Within GGA-PBE, Ga substituting for Ge (next to 3 Ag and 6 Y) in YAgGe (space group P31m) (1 in 9) is found to have a density of states within about 0.4 eV of the Fermi energy of 0.244 states/eV per atom.